Task: estimate the LDA result for digallium pentatelluride [I4/m] (uniaxial strain ∥ [100]: +2.25%, transverse dimensions constant).
Answer: E(ε) − E(0) 2.388 meV/atom and uniaxial stress (tension positive) 1.091 GPa

Q: What does PBEsol give for K₂Li₂O₄Pt [C2/m] (uniaxial [001] strain of +1%)?
A: The E(ε) − E(0) is 0.325 meV/atom and the uniaxial stress (tension positive) is 0.863 GPa.

Q: What does r2SCAN give for InS₂Ta [P6̄m2] (uniaxial strain ∥ [0001]: +2.4%, transverse dimensions constant) (remark: doubtful)?
A: The E(ε) − E(0) is 4.830 meV/atom.

Task: estimate the PET-OMat-S (machine-learned potential) result for half-Heusler PdSbSc (under biaxial strain of +1.5% in the (001) plane).
Answer: E(ε) − E(0) 4.354 meV/atom and mean biaxial stress (tension positive) 2.072 GPa

Task: estimate the PET-OMAD-S (machine-learned potential) result for InN₃Sc₂ [Immm] (uniaxial [100] strain of +3%).
Answer: E(ε) − E(0) 10.26 meV/atom and uniaxial stress (tension positive) 9.301 GPa

Task: estimate the r2SCAN+rVV10 result for stannite-type silver zinc tin sulfide (under biaxial strain of +1% in the (001) plane).
Answer: E(ε) − E(0) 0.805 meV/atom and mean biaxial stress (tension positive) 0.569 GPa

Q: What does r2SCAN give for tetragonal tungsten trioxide [P4/ncc] (uniaxial [110] strain of +3%)?
A: The E(ε) − E(0) is 9.129 meV/atom and the uniaxial stress (tension positive) is 7.226 GPa.

Task: estimate the MACE-MPA-0 (machine-learned potential) result for PtTa [Pmma] (uniaxial [001] strain of +1%).
Answer: E(ε) − E(0) 1.532 meV/atom and uniaxial stress (tension positive) 2.961 GPa

Q: What does SevenNet-l3i5 (machine-learned potential) give for MgSe₂Zn [R3m] (under biaxial strain of -2.4% in the (0001) plane)?
A: The E(ε) − E(0) is 8.022 meV/atom and the mean biaxial stress (tension positive) is -2.173 GPa.

Task: estimate the PBEsol+D3(BJ) result for CuAu-ordered AlGaN₂ [P4̄m2] (+2.25% shear deformation between [100] and [001]).
Answer: E(ε) − E(0) 2.780 meV/atom and shear stress τ 3.657 GPa

Task: estimate the LDA result for BiBr₆KNa₂ [R3] (under biaxial strain of +1.6% in the (0001) plane).
Answer: E(ε) − E(0) 1.134 meV/atom and mean biaxial stress (tension positive) 0.363 GPa

Task: estimate the r2SCAN result for Sn3Pb5O12 [P1] (+1% biaxial strain in the (001) plane, other dimensions held).
Answer: E(ε) − E(0) 2.040 meV/atom and mean biaxial stress (tension positive) 2.145 GPa